First-principles data

Compound	Symmetry	System	Method	Remark	Result
La-Co compound La3Co	Pnma	(001) facet, 9.7 Å thick film	PBEsol	-	surface energy σ 1.04 J/m²
NaPSe3	P-1	-	HSE06	-	atomic volume 27.4 A^3/atom
strontium palladium zinc germanide SrPdZnGe2	I-4m2	In_Pd defect, 1-in-5 replacement	BEEF-vdW	-	density of states within about 0.4 eV of the Fermi energy 0.299 states/eV per atom
zirconium hafnium sulfide ZrHf2S6	P-31m	-	LDA	-	conduction-band effective mass 0.58 m_0
Fe-Co-Ni compound FeCo4Ni	P3m1	(11-20) facet, 3.7 Å thick film	HSE06	doubtful: the cells may differ in a second way, such as a distortion that only some of them made, so their differences needn't come from the stated change	density of states within about 0.2 eV of the Fermi energy 0.157 states/eV per atom; spin polarization near the Fermi level 35.68 %
B3N2P	I-4m2	(100) surface, 6.9 Å film	r2SCAN	-	ionization potential (IP) 4.60 eV
Ni-Cu-Al compound Ni2Cu2Al3	R3m	(11-20) facet, 5.4 Å thick film	r2SCAN	-	surface energy σ 1.50 J/m²
β-molybdenum diboride	-	Zr_Mo defect, 1-in-8 replacement	LDA	-	density of states within about 0.4 eV of the Fermi energy 0.276 states/eV per atom
BZrN2Cl	I-4m2	O_N defect, 1-in-10 replacement	HSE06	-	calculated widest band gap in the vicinity of the Fermi level 3.235 eV; calculated E_LUMO − E_HOMO 0.000 eV; net spin magnetic moment per cell 1 μ_B; largest local magnetic moment (spin contribution) 0.164 μ_B
potassium metaborate (KBO2)	R-3c	neutral V_B defect, periodic cell with 48 atoms	r2SCAN	-	net spin magnetic moment per cell 1 μ_B; largest local magnetic moment (spin contribution) 0.395 μ_B
hafnium titanium germanide Hf2Ti3Ge4	P2_1/c	(010) facet, 10.3 Å thick film	r2SCAN	-	surface energy σ 2.18 J/m²
Ti-Ru-Co-Cu compound Ti4RuCoCu2	P4mm	neutral Ti_Ru defect, periodic cell with 32 atoms	r2SCAN	doubtful	density of states within about 0.4 eV of the Fermi energy 0.760 states/eV per atom; spin polarization near the Fermi level -5.56 %; net spin magnetic moment per cell 4.521 μ_B; largest local magnetic moment (spin contribution) 1.722 μ_B
Y-Cu-Ga compound Y5Cu4Ga	P4/mmm	(110) facet, 7.3 Å thick film	PET-MAD-S 1.6 (machine-learned potential)	-	surface energy σ 1.07 J/m²
Y2Pt10Al3Ga	Amm2	-	r2SCAN	-	atomic volume 15.8 A^3/atom
CdHg4STe4(100) surface	Imm2	6.8 Å thick film	HSE06	-	electron affinity (EA) 3.92 eV
TiSnSSe3	-	neutral Se vacancy (site 5 of 6) in a sheet, 36-atom cell, from the pure elements	PBEsol	-	formation enthalpy 0.62 eV
Ir-Co-Al compound Ir2CoAl4	R-3m	(0001) facet, 19.9 Å thick film	PBEsol	-	surface energy σ 1.64 J/m²
MnPd12Au3	P4/mmm	neutral Pd-on-Au antisite (site 1 of 2), 32-atom cell, from the pure elements	SevenNet-0 (machine-learned potential)	-	formation enthalpy 0.23 eV
calcium rhodium indium germanide Ca3RhIn3Ge2	P-62m	-	r2SCAN	-	E_form -0.66 eV atom⁻¹
Mg-Ag-In compound Mg3AgIn12	P4/mmm	neutral V_Mg defect (site 1 of 2), 32-atom supercell, referenced to the pure elements	GAM	doubtful: it includes the strain energy of another functional's geometry	formation enthalpy 0.67 eV
double perovskite calcium magnesium tungstate(010) surface	-	8.3 Å thick film	GAM	doubtful: it includes the strain energy of another functional's geometry	surface energy σ 1.15 J/m²
Ga4Al3As6Sb	Cm	neutral V_Al defect (site 1 of 3), periodic cell with 56 atoms	HSE06	doubtful	calculated widest band gap in the vicinity of the Fermi level 0.608 eV
AISe (AgInSe2)	R-3m	Mn_Ag defect, doped with 25% manganese	r2SCAN	doubtful: the moment doesn't fit the electron count, so bands are partly filled on this k-mesh	net spin magnetic moment per cell 4.959 μ_B; largest local magnetic moment (spin contribution) 4.574 μ_B
magnesium rhodium bismuth oxide MgRh2BiO6	R3	-	HSE06	doubtful: the average over energy may be far from the value at the Fermi level itself, and can even change the other way	density of states within about 0.4 eV of the Fermi energy 0.241 states/eV per atom
ZrTeSe4	C2/m	-	MACE-MPA-0+D3(BJ) (machine-learned potential)	-	atomic volume 26.0 A^3/atom
In6CPN	P-1	-	PET-MAD-S 1.6 (machine-learned potential)	-	polycrystalline shear modulus in the Voigt-Reuss-Hill approximation 19.81 GPa; polycrystalline Young's modulus (Hill) 53.10 GPa; maximum zone-centre phonon frequency ω_max of the modelled cell 468.6 1/cm; enthalpy of mixing ΔH_mix from the C2/m end members In6CN2 and In6CP2 18.05 meV per atom; Poisson's ratio (Hill) 0.340; longitudinal wave speed c_L in a polycrystal 3.459 km s⁻¹
NiSe	R-3m	sheet, 1 layer	HSE06+D3(BJ)	-	WF 5.00 eV
La-Au-Ag compound LaAu2Ag2	I4/mmm	(100) facet, 6.0 Å thick film	EV93	-	density of states within about 0.2 eV of the Fermi energy 0.519 states/eV per atom
Hf3Ti2C2N3	R-3m	neutral V_N defect (next to 6 Hf), periodic cell with 40 atoms	r2SCAN	-	mean outward NN displacement Δr around the defect 0.022 Å; maximum host-atom displacement 0.031 Å
Ti-Al compound Ti3Al7	C2/m	(110) facet, 3.7 Å thick film	SCAN+rVV10	-	WF 4.28 eV
SrPtWO6	P312	neutral F interstitial, 27-atom cell	r2SCAN+D3(BJ)-ATM	-	net spin magnetic moment per cell 1 μ_B; largest local magnetic moment (spin contribution) 0.397 μ_B
platinum zinc silicide Pt7ZnSi2	I4/mmm	Ag_Pt defect (11-fold site), 1-in-21 replacement	r2SCAN	-	density of states within about 0.4 eV of the Fermi energy 0.354 states/eV per atom